Simulation summary

Calculations on In$_2$GaAlO$_6$ (Cm) with PBE+D3(BJ) (remark: doubtful: it includes the strain energy of another functional's geometry) yield an energy of formation of -1.9 eV/atom.
Calculations on Cd$_3$S$_2$Se (Imm2) with optB86b-vdW (remark: doubtful: it includes the strain energy of another functional's geometry) yield an energy of formation of -0.6 eV/atom.
With DFT-PBE, we obtain for Al$_4$PAs$_2$Sb (Pmm2) an energy of formation of -0.4 eV/atom.
With DFT-PBEsol, we obtain for BiTaTe$_4$ (Pmn2$_1$) an energy of formation of -0.2 eV/atom.
Calculations on CoNiSi$_4$ (R-3m) with DFT (LDA) (remark: doubtful: it includes the strain energy of another functional's geometry) yield an energy of formation of -0.5 eV/atom.
With DFT-PBE, we obtain for B2 ruthenium aluminide (Pm-3m) (remark: doubtful: it includes the strain energy of another functional's geometry) an energy of formation of -0.6 eV/atom. In experiments on RuAl (Pm-3m), the formation enthalpy is -120 kJ/mol, or -0.64 eV/atom.
With r2SCAN+D3(BJ), we obtain for a free-standing 2D crystal of orthorhombic antimony selenide (Pnma) (layer count 1) an energy of formation of -0.2 eV/atom.
Calculations on Ba2YNbO6 (Fm-3m) with DFT-r2SCAN yield an energy of formation of -3.4 eV/atom.
Calculations on ThPt$_3$ (P6$_3$/mmc) with DFT-r2SCAN yield an energy of formation of -1.1 eV/atom.
Calculations on Fe$_2$Co$_6$PdPtNi$_6$ (I4mm) with DFT-PBE yield an energy of formation of 0.0 eV/atom.
Calculations on erbium tantalate (I-4m2) with DFT-PBEsol yield an energy of formation of -3.1 eV/atom.
With DFT (LDA), we obtain for Sn$_2$Ge$_3$Si$_7$ (Cm) (remark: doubtful: it includes the strain energy of another functional's geometry) an energy of formation of 0.1 eV/atom.